First-principles data

When ZnPtO2 (Pmna) is calculated with DFT-r2SCAN, the computed least direct gap is 1.91 eV.
We ran DFT-r2SCAN on the (110) VMn₃C surface (P4/mmm, no. 123) and found that its surface energy is 1.89 J/m2.
We ran DFT-r2SCAN on Ru₃Ir (Pm-3m, no. 221) and found that its density is 15.02 g/cm³, its cohesive energy is 6.48 eV/atom and its states at Fermi level is 0.83 per eV per atom.
When La₂RuN₃ (Immm, no. 71) is calculated with DFT-r2SCAN, the volume is 15.5 Å³/atom.
We ran PBEsol+DMFT at 600 K with U = 7.2 eV, J = 0.88 eV and a fixed double counting, paramagnetic on La₂FeNiSi₂ (P4/nmm, no. 129) (u: 7.2, j: 0.88, double counting: fixed, kelvin: 600) and found that its paramagnet's gap by DMFT is 0.0 eV, its mass enhancement by DMFT is 1.40, its electronic heat capacity coefficient γ by DMFT, per formula unit is 15.7 mJ/(mol K²), its paramagnet's largest lasting local moment along one axis by DMFT is 0.80 μB and its largest instantaneous local moment along one axis by DMFT is 1.97 μB.
When MgGa₂TiO₆ (Pna2₁, no. 33) is calculated with DFT-r2SCAN, the computed least direct gap is 3.87 eV.
When ScAlTiO5 (Pbca) is calculated with DFT-r2SCAN, the net magnetic moment is 0.00 μB/atom.
When W₄Si (I4/m, no. 87) is calculated with DFT-r2SCAN, the density is 16.75 g/cm³, the energy above competing phases is 127 meV/atom, the cohesive energy is 7.28 eV/atom and the states at Fermi level is 0.27 per eV per atom.